Simulation summary

r2SCAN+rVV10 gives the reaction [C6H6N]* + HfCp2Cl2 → Cl* + [C6H6N]Hf(C5H5)2Cl* (HfCp2Cl2 = dichlorobis(cyclopentadienyl)hafnium) at a full inhibitor layer of aniline (bound by aniline → C6H6N* + ½ H2; 1.9 per nm²) on bare Ru(0001) (1.57 nm² cell) a Bader charge of the reacting Ru atom at the transition state of 0.08 e, a Bader charge of the reacting N atom at the transition state of -1.20 e, a Bader charge of the reacting Hf atom at the transition state of 2.25 e and a Bader charge of the reacting Cl atom at the transition state of -0.63 e.